We ran r2SCAN meta-GGA on wurtzite silicon carbide (+1.2% shear deformation between [11-20] and [1-100]) and found that its lowest optical phonon at the zone centre (negative if imaginary) is 270.5 cm⁻¹.

When MgBePH (space group P3m1, #156) is calculated with GGA-PBEsol, the lowest optical phonon at the zone centre (negative if imaginary) is 175.0 cm⁻¹.

We ran PET-OMAD-S (machine-learned potential) on L12 ZrRh3 and found that its lowest optical phonon at the zone centre (negative if imaginary) is 155.0 cm⁻¹.

When Hg2Zn2SeTe3 (space group P-4m2, #115) is calculated with r2SCAN meta-GGA, the lowest optical phonon at the zone centre (negative if imaginary) is 13.09 cm⁻¹.

We ran PET-MAD-S 1.6 (machine-learned potential) on B2 PdAl (space group Pm-3m, #221) (biaxially strained by -1.2% in the (001) plane) and found that its lowest optical phonon at the zone centre (negative if imaginary) is 240.1 cm⁻¹.

We ran r2SCAN+D3(BJ) on RuO4 (space group I-42m) and found that its lowest optical phonon at the zone centre (negative if imaginary) is 101.8 cm⁻¹.

We ran r2SCAN+D3(BJ) on ZnN6 (space group P21/c) (+1.5% uniaxial strain along [010]) and found that its lowest optical phonon at the zone centre (negative if imaginary) is 31.22 cm⁻¹.

When CaAg2Ga3 (space group P6/mmm, #191) is calculated with PET-OMAD-S (machine-learned potential), the lowest optical phonon at the zone centre (negative if imaginary) is 19.24 cm⁻¹.

We ran PET-OMat-S (machine-learned potential) on CsKNa2Te2 (space group P4mm, #99) and found that its lowest optical phonon at the zone centre (negative if imaginary) is 48.73 cm⁻¹.

We ran GGA-PBEsol on CaPdGa2Pb (space group I4mm) and found that its lowest optical phonon at the zone centre (negative if imaginary) is 56.88 cm⁻¹.

When GaAlAsN (space group Pmc21) is calculated with GGA-PBEsol, the lowest optical phonon at the zone centre (negative if imaginary) is 68.07 cm⁻¹.

We ran PET-OMAD-S (machine-learned potential) on AuAg2Sn2Sb (space group R-3m, #166) and found that its lowest optical phonon at the zone centre (negative if imaginary) is 17.47 cm⁻¹.

When NaCaAt3 (space group P63/mmc, #194) (pressure: 1 GPa) is calculated with r2SCAN meta-GGA, the lowest optical phonon at the zone centre (negative if imaginary) is -76.04 cm⁻¹, the mean electronic relative permittivity is 3.818 and the long-wavelength refractive index (mean over directions) is 1.954.

When Pt2Cu5Ni (space group I4/mmm, #139) (biaxially strained by -1% in the (100) plane) is calculated with r2SCAN meta-GGA, the lowest optical phonon at the zone centre (negative if imaginary) is 66.74 cm⁻¹.

We ran GGA-PBEsol on In3Ga3As2Sb4 (space group P3m1) (on the lattice of In3Al3As2Sb4) and found that its lowest optical phonon at the zone centre (negative if imaginary) is 24.79 cm⁻¹.

When MgSc2SiO6 (space group R-3, #148) is calculated with MACE-MPA-0 (machine-learned potential), the lowest optical phonon at the zone centre (negative if imaginary) is 222.4 cm⁻¹.

We ran r2SCAN meta-GGA on Co2Fe3 (space group C2/m, #12) and found that its lowest optical phonon at the zone centre (negative if imaginary) is 171.4 cm⁻¹.

When Na2Cu2ZrSe4 (space group C2/m, #12) is calculated with HSE06 hybrid DFT, the lowest optical phonon at the zone centre (negative if imaginary) is 43.72 cm⁻¹.

In the lab, Ca3V2O8 (R3c) shows a refractive index of 1.89 (single crystal, about 2% Nd). We ran r2SCAN meta-GGA on calcium orthovanadate (Ca3V2O8) (space group C2/m, #12) and found that its lowest optical phonon at the zone centre (negative if imaginary) is -57.09 cm⁻¹, its mean electronic relative permittivity is 3.686 and its long-wavelength refractive index (mean over directions) is 1.920.

We ran GGA-PBEsol on LiHgBiF6 (space group P3, #143) and found that its lowest optical phonon at the zone centre (negative if imaginary) is 57.38 cm⁻¹, its mean electronic relative permittivity is 3.479, its long-wavelength refractive index (mean over directions) is 1.865 and its birefringence (extraordinary less ordinary index) is 0.046.

When ScZnIn (space group F-43m, #216) is calculated with SevenNet-l3i5 (machine-learned potential), the lowest optical phonon at the zone centre (negative if imaginary) is 134.9 cm⁻¹.

When PdPtAgGa (space group I4/mmm, #139) (biaxially strained by -2% in the (001) plane) is calculated with MACE-MPA-0 (machine-learned potential), the lowest optical phonon at the zone centre (negative if imaginary) is 66.50 cm⁻¹.

When C2H3CuClN (space group P21/m, #11) (lattice parameters set to C2H3AuClN values) is calculated with r2SCAN+D3(BJ), the lowest optical phonon at the zone centre (negative if imaginary) is 24.68 cm⁻¹.

When RhNi2Mg3 (space group P4/mmm, #123) is calculated with GGA-PBEsol, the lowest optical phonon at the zone centre (negative if imaginary) is 119.3 cm⁻¹.

When TaNbBi2 (space group Pmm2, #25) (+2% equibiaxial strain in (010), other strain components zero) is calculated with r2SCAN meta-GGA, the lowest optical phonon at the zone centre (negative if imaginary) is 37.46 cm⁻¹.

When InGa5Sb6 (space group P3m1, #156) (biaxially strained by -3% in the (10-10) plane) is calculated with GGA-PBEsol, the lowest optical phonon at the zone centre (negative if imaginary) is 22.06 cm⁻¹.

We ran MACE-MPA-0 (machine-learned potential) on NaVCl3 (space group P63/mmc, #194) (remark: not the ground state) and found that its lowest optical phonon at the zone centre (negative if imaginary) is -91.58 cm⁻¹.

When Sc6O (space group P-31m, #162) (pressure: 2 GPa) is calculated with MACE-MPA-0 (machine-learned potential), the lowest optical phonon at the zone centre (negative if imaginary) is 147.1 cm⁻¹.

We ran GGA-PBEsol on La2Ge2Se (space group R-3m, #166) (pressure: 8 GPa) and found that its lowest optical phonon at the zone centre (negative if imaginary) is 115.4 cm⁻¹.

We ran HSE06 hybrid DFT on NbRuNiAl (space group I-4m2, #119) (pressure: 4 GPa) and found that its lowest optical phonon at the zone centre (negative if imaginary) is 163.1 cm⁻¹.

When K3ClBr2 (space group P-3m1, #164) (pressure: 1.5 GPa) is calculated with r2SCAN meta-GGA, the lowest optical phonon at the zone centre (negative if imaginary) is 68.35 cm⁻¹, the mean electronic relative permittivity is 2.468, the long-wavelength refractive index (mean over directions) is 1.571 and the birefringence (extraordinary less ordinary index) is -0.002.

We ran DFT-LDA on Hf3ZrN (space group Pm-3m) and found that its lowest optical phonon at the zone centre (negative if imaginary) is 120.4 cm⁻¹.